Simulation summary

ωB97M-V/SMD//B3LYP-D4 with no outer waters predicts that [Hg(NH₂OH)₂(H₂O)₃]²⁺ dissolved in water (distorted square pyramidal, singlet, ligand bound by 2 amine N, protonated at O on N ×2; ligand, in any protonation state: hydroxylamine) has a WBI of the Hg–N bond to the ligand's amino group of 0.37 and a maximum mercury–water bond order (Wiberg) of 0.04.